{"compound": "orthorhombic Cs2PdF3Cl", "space_group": "Amm2, orthorhombic", "method": "AM05", "remark": "without LO-TO splitting", "top zone-centre optical mode [cm-1]": 506}
{"compound": "RuCuAl4", "space_group": "P4/mcc", "method": "DFT (PBEsol)", "remark": "without LO-TO splitting", "top zone-centre optical mode [cm-1]": 387}